Calculated properties

GGA-PBE predicts that LaCo$_{2}$Si in R$\bar{3}$m (in the LaPt$_{2}$Si lattice) has a density of states within about 0.2 eV of the Fermi energy of 1.617 states/eV per atom, an average Fermi velocity of 1.951 10⁵ m/s, a spin polarization P close to the Fermi level of -46.27 % and a maximum local spin moment of 0.976 Bohr magnetons.